* monoclinic HfO2 (space group P21/c): MACE-MPA-0+D3(BJ) (machine-learned potential) energy difference ΔE with respect to the fluorite structure -55.07 meV per atom
* rutile-type ZrO2: DFT (PBEsol) energy difference ΔE with respect to the fluorite structure 28.45 meV per atom
* CaF2 (space group Pnma): r2SCAN meta-GGA (remark: doubtful: it includes the strain energy of another functional's geometry) energy difference ΔE with respect to the fluorite structure 34.77 meV per atom
* CeO2 (space group P42/mnm, tetragonal): CHGNet 0.3.0 (machine-learned potential) energy difference ΔE with respect to the fluorite structure 96.49 meV per atom